- encounter complex in the gas-phase protolytic reaction of Mo(CH3O)Cl4 with CH3OH yielding Mo(CH3O)2Cl3 and HCl, spin-1/2 state: PBE0-D3(BJ)//ωB97X-D3(BJ) (remark: not checked against measurements) enthalpy at 298 K relative to the separated reactants -75.9 kJ/mol